compound & system & functional & remark & IR intensity per cell with the field normal to the surface [km/mol] \\
\hline
α-cristobalite SiO2(101) with 4.9 single silanols per nm² & band of the bend of OH bonded to Hf and Si (mixed with the Si-O stretch of OH bonded to Si; bend of OH bonded to Si; the higher in wavenumber of 2 such; 2 modes per cell) at the reacting site before the step Hf-O-H* + TiCl4 → Hf-O-TiCl3* + HCl (earlier: HfCl4 binds at O-H and loses Cl as HCl, then H2O replaces the grafted group's Cl with OH, releasing HCl (three times)), 1.6 nm² cell & r2SCAN+rVV10 & not checked against measurements & 25 \\